First-principles data

CoPaF6 [R-3] | r²SCAN+U shifted to the HSE06 gap | threshold energy for direct absorption of 1 per micrometer: 6.05 eV | theoretical absorption edge offset above E_g: 2.95 eV | threshold energy for direct absorption of 10 per micrometer: 6.12 eV | α_direct at λ = 589 nm: 0.00 per μm | ideal solar cell efficiency for a 0.5 μm thick absorber with direct absorption only: 0.0 %
Cs4CeF7 [C2/m, monoclinic] | r²SCAN+U shifted to the HSE06 gap | threshold energy for direct absorption of 1 per micrometer: 5.14 eV | theoretical absorption edge offset above E_g: 1.50 eV | threshold energy for direct absorption of 10 per micrometer: 8.97 eV | α_direct at λ = 589 nm: 0.00 per μm | ideal solar cell efficiency for a 0.5 μm thick absorber with direct absorption only: 0.0 %
Li4PN3 [Cc, monoclinic] | r²SCAN shifted to the HSE06 gap | threshold energy for direct absorption of 1 per micrometer: 4.21 eV | theoretical absorption edge offset above E_g: 0.73 eV | threshold energy for direct absorption of 10 per micrometer: 5.07 eV | α_direct at λ = 589 nm: 0.00 per μm | ideal solar cell efficiency for a 0.5 μm thick absorber with direct absorption only: 0.0 %
CsCdAlF6 [Imma, orthorhombic] | r²SCAN shifted to the HSE06 gap | threshold energy for direct absorption of 1 per micrometer: 7.91 eV | theoretical absorption edge offset above E_g: 1.09 eV | threshold energy for direct absorption of 10 per micrometer: 8.26 eV | α_direct at λ = 589 nm: 0.00 per μm | ideal solar cell efficiency for a 0.5 μm thick absorber with direct absorption only: 0.0 %
KAlWO5 [C2/c] | r²SCAN shifted to the HSE06 gap | threshold energy for direct absorption of 1 per micrometer: 4.18 eV | theoretical absorption edge offset above E_g: 0.16 eV | threshold energy for direct absorption of 10 per micrometer: 4.66 eV | α_direct at λ = 589 nm: 0.00 per μm | ideal solar cell efficiency for a 0.5 μm thick absorber with direct absorption only: 0.0 %
C12H26Br2CaN6O8 [P-1, triclinic] | r²SCAN+rVV10 shifted to the HSE06 gap | threshold energy for direct absorption of 1 per micrometer: 5.69 eV | theoretical absorption edge offset above E_g: 0.16 eV | threshold energy for direct absorption of 10 per micrometer: 6.05 eV | α_direct at λ = 589 nm: 0.00 per μm | ideal solar cell efficiency for a 0.5 μm thick absorber with direct absorption only: 0.0 %
C15H13FO3S [P-1, triclinic] | r²SCAN+rVV10 shifted to the HSE06 gap | threshold energy for direct absorption of 1 per micrometer: 4.52 eV | theoretical absorption edge offset above E_g: 0.07 eV | threshold energy for direct absorption of 10 per micrometer: 4.85 eV | α_direct at λ = 589 nm: 0.00 per μm | ideal solar cell efficiency for a 0.5 μm thick absorber with direct absorption only: 0.0 %
Y2BiGaS6 [P21/m, monoclinic] | r²SCAN+rVV10 shifted to the HSE06 gap | threshold energy for direct absorption of 1 per micrometer: 2.85 eV | theoretical absorption edge offset above E_g: 0.07 eV | threshold energy for direct absorption of 10 per micrometer: 3.61 eV | α_direct at λ = 589 nm: 0.00 per μm | ideal solar cell efficiency for a 0.5 μm thick absorber with direct absorption only: 5.5 %
Yb(OH)3 [R-3, rhombohedral] | r²SCAN shifted to the HSE06 gap | threshold energy for direct absorption of 1 per micrometer: 5.31 eV | theoretical absorption edge offset above E_g: 0.09 eV | threshold energy for direct absorption of 10 per micrometer: 5.43 eV | α_direct at λ = 589 nm: 0.00 per μm | ideal solar cell efficiency for a 0.5 μm thick absorber with direct absorption only: 0.0 %
TlSc2F7 [Cmmm, orthorhombic] | r²SCAN shifted to the HSE06 gap | threshold energy for direct absorption of 1 per micrometer: 6.90 eV | theoretical absorption edge offset above E_g: 0.71 eV | threshold energy for direct absorption of 10 per micrometer: 7.21 eV | α_direct at λ = 589 nm: 0.00 per μm | ideal solar cell efficiency for a 0.5 μm thick absorber with direct absorption only: 0.0 %
LaAgCu2F8 [I-4] | r²SCAN shifted to the HSE06 gap | threshold energy for direct absorption of 1 per micrometer: 3.88 eV | theoretical absorption edge offset above E_g: 0.13 eV | threshold energy for direct absorption of 10 per micrometer: 3.88 eV | α_direct at λ = 589 nm: 0.00 per μm | ideal solar cell efficiency for a 0.5 μm thick absorber with direct absorption only: 0.1 %
Fe(BF4)F [C2/c, monoclinic] | r²SCAN+U shifted to the HSE06 gap | threshold energy for direct absorption of 1 per micrometer: 6.44 eV | theoretical absorption edge offset above E_g: 1.72 eV | threshold energy for direct absorption of 10 per micrometer: 7.66 eV | α_direct at λ = 589 nm: 0.00 per μm | ideal solar cell efficiency for a 0.5 μm thick absorber with direct absorption only: 0.0 %
K17Fe5O16 [Cm, monoclinic] | r²SCAN+U shifted to the HSE06 gap | threshold energy for direct absorption of 1 per micrometer: 3.53 eV | theoretical absorption edge offset above E_g: 0.15 eV | threshold energy for direct absorption of 10 per micrometer: 4.65 eV | α_direct at λ = 589 nm: 0.00 per μm | ideal solar cell efficiency for a 0.5 μm thick absorber with direct absorption only: 1.0 %
NaBiMoO4(SO4) [I-4] | r²SCAN shifted to the HSE06 gap + SOC | threshold energy for direct absorption of 1 per micrometer: 4.21 eV | theoretical absorption edge offset above E_g: 0.18 eV | threshold energy for direct absorption of 10 per micrometer: 4.27 eV | α_direct at λ = 589 nm: 0.00 per μm | ideal solar cell efficiency for a 0.5 μm thick absorber with direct absorption only: 0.0 %
Na3FeH7 [P42/mnm, tetragonal] | r²SCAN shifted to the HSE06 gap | threshold energy for direct absorption of 1 per micrometer: 4.66 eV | theoretical absorption edge offset above E_g: 0.78 eV | threshold energy for direct absorption of 10 per micrometer: 6.46 eV | α_direct at λ = 589 nm: 0.00 per μm | ideal solar cell efficiency for a 0.5 μm thick absorber with direct absorption only: 0.0 %
MoO(AsF6)F3 [P21/c, monoclinic] | r²SCAN+rVV10 shifted to the HSE06 gap | threshold energy for direct absorption of 1 per micrometer: 6.03 eV | theoretical absorption edge offset above E_g: 0.45 eV | threshold energy for direct absorption of 10 per micrometer: 6.82 eV | α_direct at λ = 589 nm: 0.00 per μm | ideal solar cell efficiency for a 0.5 μm thick absorber with direct absorption only: 0.0 %
NaMg2NpO6 [R3, rhombohedral] | r²SCAN shifted to the HSE06 gap | threshold energy for direct absorption of 1 per micrometer: 3.14 eV | theoretical absorption edge offset above E_g: 0.02 eV | threshold energy for direct absorption of 10 per micrometer: 4.16 eV | α_direct at λ = 589 nm: 0.00 per μm | ideal solar cell efficiency for a 0.5 μm thick absorber with direct absorption only: 2.9 %
Fr2Mn3Cl8 [C2/m] | r²SCAN+U+rVV10 shifted to the HSE06 gap | threshold energy for direct absorption of 1 per micrometer: 5.42 eV | theoretical absorption edge offset above E_g: 0.85 eV | threshold energy for direct absorption of 10 per micrometer: 6.39 eV | α_direct at λ = 589 nm: 0.00 per μm | ideal solar cell efficiency for a 0.5 μm thick absorber with direct absorption only: 0.0 %
SrMgUO5 [C2/c] | r²SCAN shifted to the HSE06 gap + SOC | threshold energy for direct absorption of 1 per micrometer: 3.93 eV | theoretical absorption edge offset above E_g: 0.19 eV | threshold energy for direct absorption of 10 per micrometer: 4.93 eV | α_direct at λ = 589 nm: 0.00 per μm | ideal solar cell efficiency for a 0.5 μm thick absorber with direct absorption only: 0.1 %
C12H10Dy2O16 [P-1] | r²SCAN+rVV10 shifted to the HSE06 gap (remark: 4f levels left out) | threshold energy for direct absorption of 1 per micrometer: 4.72 eV | theoretical absorption edge offset above E_g: 0.02 eV | threshold energy for direct absorption of 10 per micrometer: 4.80 eV | α_direct at λ = 589 nm: 0.00 per μm | ideal solar cell efficiency for a 0.5 μm thick absorber with direct absorption only: 0.0 %
lithium tetrachloroiodate [P21/c, monoclinic] | r²SCAN+rVV10 shifted to the HSE06 gap | threshold energy for direct absorption of 1 per micrometer: 3.43 eV | theoretical absorption edge offset above E_g: 0.27 eV | threshold energy for direct absorption of 10 per micrometer: 3.88 eV | α_direct at λ = 589 nm: 0.00 per μm | ideal solar cell efficiency for a 0.5 μm thick absorber with direct absorption only: 1.5 %
Zn2ICl3 [Pmm2] | r²SCAN+rVV10 shifted to the HSE06 gap | threshold energy for direct absorption of 1 per micrometer: 4.10 eV | theoretical absorption edge offset above E_g: 1.28 eV | threshold energy for direct absorption of 10 per micrometer: 5.51 eV | α_direct at λ = 589 nm: 0.00 per μm | ideal solar cell efficiency for a 0.5 μm thick absorber with direct absorption only: 0.6 %
cobalt carbonate [Cmcm, orthorhombic] | r²SCAN+U shifted to the HSE06 gap | threshold energy for direct absorption of 1 per micrometer: 4.75 eV | theoretical absorption edge offset above E_g: 0.05 eV | threshold energy for direct absorption of 10 per micrometer: 5.49 eV | α_direct at λ = 589 nm: 0.00 per μm | ideal solar cell efficiency for a 0.5 μm thick absorber with direct absorption only: 0.0 %
Rb2SbOF5 [I4mm] | r²SCAN shifted to the HSE06 gap | threshold energy for direct absorption of 1 per micrometer: 5.22 eV | theoretical absorption edge offset above E_g: 0.07 eV | threshold energy for direct absorption of 10 per micrometer: 7.34 eV | α_direct at λ = 589 nm: 0.00 per μm | ideal solar cell efficiency for a 0.5 μm thick absorber with direct absorption only: 0.0 %